PBE gives Hf4TiN4Cl (P-3m1) a formation energy of -1.6 eV per atom. HSEsol predicts that InAlS3 (P61) has a formation energy of -1.0 eV per atom. PBE predicts that RbNaSiF6 (F-43m) has a formation energy of -3.1 eV per atom. r2SCAN predicts that BaIr2 (Fd-3m) has a formation energy of -0.1 eV per atom. r2SCAN+rVV10 gives La3ScSe6 (R-3c) a formation energy of -2.2 eV per atom. r2SCAN gives LiCuGe (P-6m2) (non-spin-polarized) a formation energy of -0.2 eV per atom. r2SCAN predicts that Lu2IrIn (Fm-3m) has a formation energy of -0.7 eV per atom. r2SCAN+rVV10 predicts that VI2Br (Cmcm) has a formation energy of -0.8 eV per atom. PBE predicts that KCd4As3 (R-3m) has a formation energy of -0.3 eV per atom. r2SCAN+U predicts that Li2Mn5O11 (C2/m) has a formation energy of -1.9 eV per atom. PBE predicts that Ti2B2Sb (P-6m2) has a formation energy of -0.7 eV per atom. r2SCAN gives Li10Ag2O7 (I-4m2) a formation energy of -1.6 eV per atom.